According to TPSS, CuAl2-type NiTa2 (remark: doubtful: it includes the strain energy of another functional's geometry) has a ΔE_f of -0.2 eV per atom.
At the optB86b-vdW level, MoWSe4 in P-3m1 (remark: doubtful: it includes the strain energy of another functional's geometry) shows a ΔE_f of -0.6 eV per atom.
According to DFT (PBE), Ga2Co3Dy in P6/mmm has a ΔE_f of -0.4 eV per atom.
At the DFT-LDA level, Mo2S3Te in P3m1 shows a ΔE_f of -0.8 eV per atom.
According to MACE-MPA-0 (machine-learned potential), RuW in Fd-3m has a ΔE_f of 0.2 eV per atom.
According to DFT (PBEsol), SnNiFe2 in Ama2 (remark: doubtful: it includes the strain energy of another functional's geometry) has a ΔE_f of 0.0 eV per atom.
At the DFT (PBEsol) level, VCrP2 in Imm2 shows a ΔE_f of -0.7 eV per atom.
At the PET-MAD-S 1.6 (machine-learned potential) level, Ga2Sr in P6/mmm shows a ΔE_f of -0.6 eV per atom.
According to r2SCAN meta-GGA, TiZr2HfO8 in C222 has a ΔE_f of -3.7 eV per atom.
According to DFT (PBE), GaAgPtMg in F-43m has a ΔE_f of -0.4 eV per atom.
At the RPBE level, Rb2IBr in P4/mmm (remark: doubtful: it includes the strain energy of another functional's geometry) shows a ΔE_f of -1.6 eV per atom.
According to MACE-MPA-0 (machine-learned potential), InNbS2 in P-6m2 has a ΔE_f of -0.9 eV per atom.
At the DFT (PBE) level, Ni3Co3Cu2 in P-4m2 shows a ΔE_f of 0.1 eV per atom.
At the r2SCAN meta-GGA level, La2HfN2Se2 in P-6m2 shows a ΔE_f of -1.5 eV per atom.
According to DFT-LDA, AuAgBa2P2 in P-6m2 has a ΔE_f of -0.9 eV per atom.
At the DFT (PBE) level, AlInScN3 in C2/m shows a ΔE_f of -0.8 eV per atom.